1. niobium molybdenum selenide Nb2MoSe6 (C2/m), free-standing 2D crystal, 1L: rVV10 density of states within about 0.2 eV of the Fermi level 0.375 states/eV per atom
2. Ga2Sn2Bi (P4/mbm), (100) surface, 8.5 Å film: HSE06 hybrid DFT (remark: doubtful) density of states within about 0.2 eV of the Fermi level 0.323 states/eV per atom
3. Ca-Mg-Pt-Al compound CaMgPt2Al (I-4m2), (100) surface plane, thickness t = 10.2 Å: HSE06 hybrid DFT (remark: doubtful) density of states within about 0.2 eV of the Fermi level 0.346 states/eV per atom
4. hafnium zirconium nitride HfZr4N (P-1), (110) surface plane, thickness t = 11.1 Å: GGA-PBEsol density of states within about 0.2 eV of the Fermi level 0.997 states/eV per atom
5. Nb-Ir compound NbIr3 (P6_3/mmc), (0001) surface plane, thickness t = 8.9 Å: HSE06 hybrid DFT density of states within about 0.2 eV of the Fermi level 0.483 states/eV per atom
6. niobium chromium nitride Nb4CrN5 (I4/m), (100) surface plane, thickness t = 3.4 Å: GGA-PBEsol density of states within about 0.2 eV of the Fermi level 0.566 states/eV per atom, spin polarisation near the Fermi level -12.13 %
7. Fe-Pd-Al compound Fe2Pd8Al (C2/m), (001) surface plane, thickness t = 11.6 Å: GGA-PBEsol density of states within about 0.2 eV of the Fermi level 0.771 states/eV per atom, spin polarisation near the Fermi level -43.31 %, largest spin moment on one atom 3.331 μB
8. Ba-Ag-Sn compound BaAg3Sn (I4mm), (100) surface plane, thickness t = 5.0 Å: r²SCAN+rVV10+SOC density of states within about 0.2 eV of the Fermi level 0.540 states/eV per atom